First-principles data

## rhombohedral MgCN$_2$ (space group R$\bar{3}$m)
HSE06 results
computed band-gap energy: 5.1 eV

## tetragonal PtCo$_4$ (space group I4/m)
SOGGA results
computed band-gap energy: 0.0 eV

## monoclinic Ca$_2$AgMg (space group P2$_1$/m)
PBEsol results
computed band-gap energy: 0.0 eV

## monoclinic In$_2$Ga$_2$P$_2$AsSb (space group C2), periodic 3/3 multilayer
PBEsol results
computed band-gap energy: 0.2 eV